{"formula": "In2Si2O7", "sg": "C2/m", "xc": "r2SCAN", "smallest cell that fits Si(001) within 2% [Å²]": 148, "strain at the best simple match to Si(001) [%]": 15.8}
{"formula": "film of hexagonal Cd(0001) on cubic ThO₂(111)", "xc": "r2SCAN+rVV10", "shortest distance across [Å]": 2.33, "interface dipole [eV]": 0.533}
{"formula": "film of tetragonal Nb₅Se₄(110) on cubic TbHg(111)", "xc": "r2SCAN+rVV10", "work of separation [J/m²]": 1.62, "shortest distance across [Å]": 2.69, "contact potential [eV]": 0.890}
{"formula": "orthorhombic BaBr₂(100) with an orthorhombic Ti₉Se₂(010) overlayer", "xc": "r2SCAN+rVV10 with HSE06 band edges", "remark": "this method failed a lab check: a barrier's change between two metals on one substrate", "electron barrier [eV]": 1.22, "hole barrier [eV]": 3.97}
{"formula": "F-43m InP(110) on P41212 SiO2(001), fit 3", "xc": "r2SCAN+rVV10", "shortest distance across [Å]": 2.08, "interface dipole [eV]": -2.46}
{"formula": "YNi₂Al₅", "sg": "Immm", "xc": "r2SCAN", "energy of formation [eV/atom]": -0.6}
{"formula": "film of tetragonal BaTiO₃(100) on cubic CsHgF₃(100)", "xc": "r2SCAN+rVV10", "work of separation [J/m²]": 1.41, "shortest distance across [Å]": 1.90, "interface dipole [eV]": 0.252}
{"formula": "film of monoclinic Cu₆Sn₅(001) on SiC(110) (F4̄3m)", "xc": "r2SCAN+rVV10", "shortest distance across [Å]": 1.99, "interface dipole [eV]": -0.753}
{"formula": "CuGeAs₂", "sg": "I4̄2d", "case": "(101) facet", "xc": "r2SCAN", "surface energy [J/m2]": 0.7}
{"formula": "cubic CaS(100)/cubic InP(110) heterostructure", "xc": "r2SCAN+rVV10 with HSE06 band edges", "valence offset (film less substrate) [eV]": -1.30, "conduction offset (film less substrate) [eV]": 0.712}
{"formula": "Ce(001)/scheelite-structured LiYF₄(101)", "xc": "r2SCAN+rVV10", "remark": "this method failed a lab check: a work of adhesion's change between two substrates", "work of separation [J/m²]": 0.690, "work of adhesion (at most twice the metal's surface energy) [J/m²]": 0.693, "contact angle [degrees]": 122}
{"formula": "film of cubic NdZn(110) on cubic CdS(110)", "xc": "r2SCAN+rVV10", "shortest distance across [Å]": 2.54, "interface dipole [eV]": -0.996}
{"formula": "film of cubic LaSb(100) on tetragonal MgGeP₂(110)", "xc": "r2SCAN+rVV10", "shortest distance across [Å]": 2.59, "interface dipole [eV]": -0.577}
{"formula": "film of monoclinic Pt₃Si(110) on hexagonal CaIn₂P₂(0001)", "xc": "r2SCAN+rVV10", "shortest distance across [Å]": 2.58, "interface dipole [eV]": 0.932}
{"formula": "film of cubic RuSe₂(100) on cubic ZnCr₂O₄(100)", "xc": "r2SCAN+rVV10", "shortest distance across [Å]": 2.07, "interface dipole [eV]": -1.23}
{"formula": "trigonal SrMg₂Sb₂(101̄1)/cubic CaF₂(110) heterostructure", "xc": "r2SCAN+rVV10 with HSE06 band edges", "valence offset (film less substrate) [eV]": 6.69, "conduction offset (film less substrate) [eV]": -1.51}
{"formula": "cubic GeTe(100) with a tetragonal Ti₅Si₄(001) overlayer", "xc": "r2SCAN+rVV10 with HSE06 band edges", "remark": "this method failed a lab check: a barrier's change between two metals on one substrate", "electron barrier [eV]": 0.307, "hole barrier [eV]": -0.0257}
{"formula": "Mo₃Nb in contact with a-ZrO₂", "xc": "r2SCAN with HSE06 band edges", "remark": "a learned potential made the glass; doubtful", "hole barrier [eV]": 3.95}
{"formula": "film of cubic TiN(100) on cubic Li₂Te(110)", "xc": "r2SCAN+rVV10", "remark": "this method failed a lab check: work of separation", "work of separation [J/m²]": 0.445}
{"formula": "film of trigonal PbSb₂O₆(101̄1) on orthorhombic NaAlF₄(010), coincidence cell 2", "xc": "r2SCAN+rVV10", "work of separation [J/m²]": 0.545, "shortest distance across [Å]": 2.24, "interface dipole [eV]": 1.31}
{"formula": "film of cubic ScAl₃(100) on tetragonal MgH₂(100)", "xc": "r2SCAN+rVV10", "shortest distance across [Å]": 1.83, "interface dipole [eV]": -0.123}
{"formula": "In₀.₁₈₇₅Al₀.₆₈₇₅Ga₀.₁₂₅As–GaAs heterointerface on a (001) GaAs substrate", "xc": "HSE06 + spin-orbit coupling", "electron barrier from the first layer into the second [eV]": -0.219, "hole barrier from the first layer into the second [eV]": -0.320, "calculated first layer's gap [eV]": 1.84, "calculated second layer's gap [eV]": 1.30}
{"formula": "film of hexagonal MoN(101̄0) on tetragonal Mg₂NF(001)", "xc": "r2SCAN+rVV10", "remark": "this method failed a lab check: work of separation", "work of separation [J/m²]": 1.71}
{"formula": "cubic SrTe(100)/cubic NaI(100) heterostructure", "xc": "r2SCAN+rVV10 with HSE06 band edges", "valence offset (film less substrate) [eV]": 1.79, "conduction offset (film less substrate) [eV]": -0.483}
{"formula": "a-Al₀.₉La₀.₁O₁.₅ on a GaN substrate", "xc": "r2SCAN", "remark": "a learned potential made the glass", "insulator density [g/cm³]": 3.30, "insulator's optical permittivity": 2.77}
{"formula": "film of orthorhombic Pd₇Se₄(010) on monoclinic ZrS₃(001)", "xc": "r2SCAN+rVV10", "shortest distance across [Å]": 2.34, "interface dipole [eV]": -0.169}
{"formula": "Ag(111)/rock salt-structured NaF(110)", "xc": "r2SCAN+rVV10 with HSE06 band edges", "electron barrier [eV]": 3.78}
{"formula": "GaAs₁₋ₓPₓ (x = 0.5)–GaAs heterointerface on a (001) GaAs₀.₅P₀.₅ substrate", "xc": "HSE06 + spin-orbit coupling", "electron barrier from the first layer into the second [eV]": -0.273, "hole barrier from the first layer into the second [eV]": -0.324, "calculated first layer's gap [eV]": 2.00, "calculated second layer's gap [eV]": 1.41}
{"formula": "CuZn(110)/olivine-structured BeAl₂O₄(100)", "xc": "r2SCAN+rVV10", "remark": "this method failed a lab check: a work of adhesion's change between two substrates", "work of separation [J/m²]": 1.59, "work of adhesion (at most twice the metal's surface energy) [J/m²]": 1.59, "contact angle [degrees]": 90.9}
{"formula": "monolayer MoS2 on Pd(111)", "xc": "r2SCAN+rVV10", "unrelaxed work of separation [J/m²]": 1.39, "spacing [Å]": 2.26, "work function of the contact [eV]": 5.33, "change of vacuum level on adding the sheet [eV]": -0.227}
{"formula": "MgTi on amorphous HfO2", "xc": "r2SCAN", "remark": "a learned potential made the glass; this method failed a lab check: effective work function on HfO₂", "effective work function [eV]": 3.46}
{"formula": "orthorhombic SiB₃(100) with a tetragonal MoSi₂(001) overlayer, coincidence cell 2", "xc": "r2SCAN+rVV10 with HSE06 band edges", "remark": "this method failed a lab check: a barrier's change between two metals on one substrate", "electron barrier [eV]": 1.09, "hole barrier [eV]": 1.10}